First-principles data

1. AuPd8As2 [#12]: DFT-r2SCAN volume-normalised absorption cross-section of a small spherical particle in water over 400–700 nm 19 μm²/μm³, volume-normalised absorption cross-section of a small spherical particle in water over 700–1350 nm 5.3 μm²/μm³
2. CdHg2Cs3Br9 [#164]: r2SCAN+rVV10 volume-normalised absorption cross-section of a small spherical particle in water over 400–700 nm 4.9 μm²/μm³, volume-normalised absorption cross-section of a small spherical particle in water over 700–1350 nm 2.5 μm²/μm³
3. Ag5PdMg6 [#10]: DFT-r2SCAN volume-normalised absorption cross-section of a small spherical particle in water over 400–700 nm 17 μm²/μm³, volume-normalised absorption cross-section of a small spherical particle in water over 700–1350 nm 2.0 μm²/μm³
4. MnFe2 [I4/mmm]: DFT-r2SCAN volume-normalised absorption cross-section of a small spherical particle in water over 400–700 nm 13 μm²/μm³, volume-normalised absorption cross-section of a small spherical particle in water over 700–1350 nm 3.1 μm²/μm³
5. Pt3PdSr4 [#25]: DFT-r2SCAN volume-normalised absorption cross-section of a small spherical particle in water over 400–700 nm 16 μm²/μm³, volume-normalised absorption cross-section of a small spherical particle in water over 700–1350 nm 6.3 μm²/μm³
6. SnRuSc2C [#123]: DFT-r2SCAN volume-normalised absorption cross-section of a small spherical particle in water over 400–700 nm 16 μm²/μm³, volume-normalised absorption cross-section of a small spherical particle in water over 700–1350 nm 7.2 μm²/μm³
7. Rh6Ce2P [#225]: DFT-r2SCAN volume-normalised absorption cross-section of a small spherical particle in water over 400–700 nm 9.2 μm²/μm³, volume-normalised absorption cross-section of a small spherical particle in water over 700–1350 nm 4.7 μm²/μm³
8. ordered CaNi2As1.5P0.5 [#115]: DFT-r2SCAN volume-normalised absorption cross-section of a small spherical particle in water over 400–700 nm 26 μm²/μm³, volume-normalised absorption cross-section of a small spherical particle in water over 700–1350 nm 6.5 μm²/μm³
9. AuSc3N [#15]: DFT-r2SCAN volume-normalised absorption cross-section of a small spherical particle in water over 400–700 nm 16 μm²/μm³, volume-normalised absorption cross-section of a small spherical particle in water over 700–1350 nm 7.6 μm²/μm³
10. Zn6AgNi5 [#65]: DFT-r2SCAN volume-normalised absorption cross-section of a small spherical particle in water over 400–700 nm 23 μm²/μm³, volume-normalised absorption cross-section of a small spherical particle in water over 700–1350 nm 5.4 μm²/μm³
11. AlTaB4 [#191]: DFT-r2SCAN volume-normalised absorption cross-section of a small spherical particle in water over 400–700 nm 11 μm²/μm³, volume-normalised absorption cross-section of a small spherical particle in water over 700–1350 nm 4.9 μm²/μm³
12. TiHf2P2 [#127]: DFT-r2SCAN volume-normalised absorption cross-section of a small spherical particle in water over 400–700 nm 14 μm²/μm³, volume-normalised absorption cross-section of a small spherical particle in water over 700–1350 nm 5.6 μm²/μm³
13. hexagonal close-packed Eu: DFT-r2SCAN volume-normalised absorption cross-section of a small spherical particle in water over 400–700 nm 27 μm²/μm³, volume-normalised absorption cross-section of a small spherical particle in water over 700–1350 nm 7.0 μm²/μm³
14. La8Sb4AsSe3 [#166]: r2SCAN+rVV10 volume-normalised absorption cross-section of a small spherical particle in water over 400–700 nm 11 μm²/μm³, volume-normalised absorption cross-section of a small spherical particle in water over 700–1350 nm 11 μm²/μm³
15. AlZnPd2La [#129]: DFT-r2SCAN volume-normalised absorption cross-section of a small spherical particle in water over 400–700 nm 28 μm²/μm³, volume-normalised absorption cross-section of a small spherical particle in water over 700–1350 nm 5.1 μm²/μm³
16. Ga4PtIrSc2 [#38]: DFT-r2SCAN volume-normalised absorption cross-section of a small spherical particle in water over 400–700 nm 16 μm²/μm³, volume-normalised absorption cross-section of a small spherical particle in water over 700–1350 nm 5.5 μm²/μm³